r2SCAN+U gives tetragonal Na4MnOF4 in P4/nmm an energy of formation of -2.7 eV/atom. r2SCAN meta-GGA gives tetragonal Nb2RuB2 in P4/mbm a net moment of 0.0 μB/atom. r2SCAN meta-GGA gives monoclinic CsLaHf2S6 in C2/m a bulk modulus of 25 GPa. r2SCAN meta-GGA gives cubic Co3Si in Fm-3m a net moment of 1.1 μB/atom. r2SCAN meta-GGA gives KCo2Te2 in I4/mmm a volume of 25 Å³/atom. DFT (PBEsol) predicts that UMoB4 in Cmmm has a volume of 10 Å³/atom. r2SCAN+rVV10 predicts that tetragonal LiBaPdSi2 in P4/nmm has a net moment of 0.0 μB/atom. HSE06 hybrid DFT gives orthorhombic Li2SiAs2 in P212121 a calculated least direct gap of 1.96 eV. HSE06 hybrid DFT predicts that ErVO4 in I41/a (remark: 4f levels left out) has a calculated band gap of 4.3 eV. r2SCAN+rVV10 gives tetragonal Ba4Bi2O in I-42d a volume of 39 Å³/atom. r2SCAN meta-GGA predicts that orthorhombic Na2Li2SnO4 in Cmcm has an energy of formation of -1.8 eV/atom. r2SCAN meta-GGA gives orthorhombic EuMg2Pd in Cmcm a density of 5.37 g/cm³, an energy above competing phases of -18 meV/atom, a cohesive energy of 2.91 eV/atom and a states at Fermi level of 0.63 per eV per atom. r2SCAN+rVV10 predicts that monoclinic K2ZrO3 in C2/m has a net moment of 0.0 μB/atom. r2SCAN meta-GGA gives Cs4LaTaP4 in I222 an energy of formation of -0.8 eV/atom. r2SCAN+U predicts that tetragonal Fe2SiO6 in P42/mnm has a calculated least direct gap of 0.68 eV. r2SCAN meta-GGA predicts that rhombohedral AgGdO2 in R-3m has a net moment of 0.0 μB/atom. r2SCAN meta-GGA gives tetragonal V2MoB2 in P4/mbm a net moment of 0.0 μB/atom. r2SCAN meta-GGA gives trigonal Rb2NaIrBr6 in P-3m1 a density of 4.30 g/cm³, an energy above competing phases of -12 meV/atom and a cohesive energy of 3.10 eV/atom. r2SCAN meta-GGA predicts that orthorhombic LuPaRh2 in Pmn21 has a density of 12.26 g/cm³, an energy above competing phases of 53 meV/atom, a cohesive energy of 6.29 eV/atom and a states at Fermi level of 0.73 per eV per atom. r2SCAN+rVV10 predicts that monoclinic Sc2InCl5F2 in P2/m has a net moment of 0.0 μB/atom. r2SCAN+rVV10 predicts that monoclinic MnHfO4 in P2/c has an energy of formation of -2.9 eV/atom. r2SCAN meta-GGA gives tetragonal Ba2PbFeO6 in P4mm an energy of formation of -2.0 eV/atom. DFT (PBE) predicts that tetragonal Nd2Ru2Al2B in I4/mmm has a volume of 20 Å³/atom. DFT (PBE) predicts that WReRuGa in F-43m has a volume of 15 Å³/atom.